| crystal | space group | functional | bulk modulus [GPa] |
|---|---|---|---|
| YSnTe | P4/nmm | r2SCAN+rVV10 | 62 |
| triclinic Mn3Nd2Sb4S12 | No. 2 | r²SCAN | 42 |
| Ba2Cu3F12 | P-1 | r²SCAN | 63 |
| Nb3WS6 | P6322 | r²SCAN | 118 |
| tetragonal AlPt5Pd2 | No. 139 | r²SCAN | 234 |
| tetragonal Ir3HfY2 | No. 123 | r²SCAN | 158 |
| orthorhombic IrRu5Ti6 | No. 71 | r²SCAN | 234 |
| Nb5IrPt4 | P4/mmm | r²SCAN | 252 |
| rhombohedral SmNaSe2 | No. 166 | r2SCAN+rVV10 | 42 |
| cubic MoTl2NaF6 | No. 225 | r2SCAN+U | 50 |
| tetragonal Ir5MgSc4 | No. 123 | r²SCAN | 175 |
| orthorhombic Fe2YSiC | No. 63 | r²SCAN | 142 |